DFT results

- CaY2Al9 in R-3m, Hf substituting for Ca, 1 in 4: GGA-PBEsol density of states within about 0.4 eV of the Fermi level 0.477 states/eV per atom
- CsCu₄S₃ in P4/mmm, Co-on-Cu substitution, substitution level 1/16: r²SCAN lattice constant a 3.939 Å, lattice constant c 9.752 Å, mean distance from the doped site to its 4 nearest neighbours 2.311 Å, change in volume per atom 0.184 %
- BaPt2Zn4, (100) film, about 8 Å thick (on the ordered crystal's own axes), with Mg for the outermost Zn: r²SCAN work function 3.42 eV
- Ta₂Sn₃SSe₉ in P1, neutral vacant Se site (site 9 of 9), pure-element reservoirs, 30-atom supercell: rVV10 formation energy 0.93 eV
- Ru₂Co₇Cu₇ in P3m1: HSE (remark: doubtful: the cell isn't fully relaxed) density of states within about 0.4 eV of the Fermi level 0.389 states/eV per atom, spin polarisation near the Fermi level -18.69 %, largest spin moment on one atom 2.224 μB
- Y₂Ag₂Sn in P4/mbm: PET-OMat-S (machine-learned potential) (remark: without LO-TO splitting) highest zone-center phonon frequency 185 cm⁻¹
- CoNiInSb in P21: MACE-MPA-0 (machine-learned potential) formation energy 0.05 eV per atom
- SrAgCu (11-20) surface in P-6m2, 13.4 Å thin film: HSE calculated band gap 0.00 eV
- Zn₇SSe₆ in Imm2, neutral vacant Zn site (site 3 of 4), pure-element reservoirs, 28-atom supercell: HSE (remark: doubtful: it includes the strain energy of another functional's geometry) formation energy 4.35 eV
- LiCl in P42/mnm, (100) surface, 13.1 Å film: LDA electron affinity 2.20 eV
- Zr₄Ag (001) surface in I4/mmm, 10.6 Å thin film: HISS density of states within about 0.2 eV of the Fermi level 0.846 states/eV per atom
- Zr₃In (10-10) surface in P6₃/mmc, 10.8 Å thin film: GGA-PBEsol calculated band gap 0.00 eV